## CaO8P2Sn in C2/m, no. 12
GGA-PBEsol results
mean electron mass: 0.66 m_e

## CdMg4S2Se3 in R3m
r2SCAN meta-GGA results
mean electron mass: 0.24 m_e

## As4Ga5Sb in Imm2, no. 44
HISS results
mean electron mass: 0.07 m_e

## HIOSr in P6_3mc, no. 186
GGA-PBEsol results
mean electron mass: 0.32 m_e

## Ba8OP4S in C2/m, no. 12
HISS+SOC results
mean electron mass: 0.27 m_e

## Br6VZr in P-31m, no. 162
HSE06+D3(BJ) results
mean electron mass: 1.02 m_e

## Mg3O8Sn2Zn in R-3m, no. 166
HLE17 results
mean electron mass: 0.31 m_e

## MgZn5S3Se3 in P3m1
HLE17 results
mean electron mass: 0.21 m_e

## CuSScSe in P3m1, no. 156
GGA-PBEsol results
mean electron mass: 0.80 m_e

## AgCuF6 in R-3
r2SCAN meta-GGA results
remark: doubtful
mean electron mass: 2.13 m_e

## Os3P2Ti2 in R3m, no. 160
r2SCAN meta-GGA results
remark: doubtful: the gap is so narrow that the bands may be inverted
mean electron mass: 0.55 m_e

## AuBO2 in Fmmm
N12 results
remark: doubtful
mean electron mass: 0.80 m_e

## AgAuCs6O2 in P-6m2, no. 187
r2SCAN meta-GGA results
mean electron mass: 0.60 m_e

## K2MgS4Si in I-42m, no. 121
AM05 results
mean electron mass: 0.31 m_e

## AlHgKS4Zn in C2, no. 5
r2SCAN meta-GGA results
mean electron mass: 0.26 m_e

## Ga3AlSbAs3 in Pmm2
MVS results
mean electron mass: 0.18 m_e

## InO6Sc3 in P-3m1, no. 164
GGA-PBEsol results
mean electron mass: 0.50 m_e

## Au2MgO4 in I4_1/a, no. 88
HISS+SOC results
mean electron mass: 5.50 m_e

## Mg2RaS2Te in Immm, no. 71
GGA-PBEsol results
mean electron mass: 0.34 m_e

## Cd6S5Te in Cm, no. 8
HSE06+D3(BJ) results
mean electron mass: 0.16 m_e

## LiThNS in R-3m
WC results
mean electron mass: 0.63 m_e

## I6MgPb2 in P-31m, no. 162
rVV10 results
mean electron mass: 0.38 m_e

## Ag2Cd2Cs2SeTe3 in C2, no. 5
r2SCAN-L results
mean electron mass: 0.20 m_e

## ClI2K3 in P-3m1, no. 164
TM results
mean electron mass: 0.39 m_e

## AlGaIn2Sb4 in I-4, no. 82
DFT-LDA results
remark: doubtful: the gap is so narrow that the bands may be inverted
mean electron mass: 0.02 m_e

## AlB2GaSb4 in Pmm2, no. 25
HSE06 hybrid DFT results
mean electron mass: 0.15 m_e

## AsLiO4Zn in I-4, no. 82
r2SCAN meta-GGA results
mean electron mass: 0.46 m_e

## Al3AsPSb in C222_1, no. 20
GGA-PBEsol results
remark: doubtful
mean electron mass: 0.30 m_e

## CdPb2SSe2 in Imm2, no. 44
mBEEF results
remark: doubtful
mean electron mass: 0.23 m_e

## Sr2AuP in Fm-3m
PBEsol+D3 results
mean electron mass: 0.13 m_e

## CdLi2Se2SiTe2 in C2, no. 5
r2SCAN meta-GGA results
mean electron mass: 0.20 m_e

## Y2S2Se in Immm
r2SCAN meta-GGA results
mean electron mass: 0.47 m_e